Computed values

When tetragonal K2CdSnO4 (I-4) is calculated with r2SCAN, the density is 4.30 g/cc and the atomization energy per atom is 3.78 eV atom⁻¹.
We ran r2SCAN on monoclinic Y2MoO6 (P2/c) and found that its density is 5.51 g/cc, its ΔE vs. competing phases is 10 meV/atom and its atomization energy per atom is 6.63 eV atom⁻¹.
When monoclinic Li2Sn2S3 (C2/m) is calculated with r2SCAN+rVV10, the density is 3.38 g/cc, the ΔE vs. competing phases is 97 meV/atom and the atomization energy per atom is 3.62 eV atom⁻¹.
We ran r2SCAN on trigonal LiTaTeO6 (P-31c) and found that its density is 7.22 g/cc, its ΔE vs. competing phases is -15 meV/atom and its atomization energy per atom is 5.27 eV atom⁻¹.